Simulation summary

- monoclinic Sr₆TeSe₃S₂ (No. 12): r2SCAN+rVV10 1D u_rms(Sr) at 298 K 0.098 Å, 1D u_rms(Te) at 298 K 0.092 Å, 1D u_rms(Se) at 298 K 0.096 Å, 1D u_rms(S) at 298 K 0.099 Å
- tetragonal CrZrSbO₆ (No. 102): r2SCAN+U 1D u_rms(Cr) at 298 K 0.055 Å, 1D u_rms(Zr) at 298 K 0.062 Å, 1D u_rms(Sb) at 298 K 0.052 Å, 1D u_rms(O) at 298 K 0.073 Å
- Ag6RhF12 (R-3): DFT-r2SCAN 1D u_rms(Ag) at 298 K 0.130 Å, 1D u_rms(Rh) at 298 K 0.106 Å, 1D u_rms(F) at 298 K 0.162 Å
- gamma-MnO2 (C2/m): r2SCAN+U 1D u_rms(Mn) at 298 K 0.052 Å, 1D u_rms(O) at 298 K 0.066 Å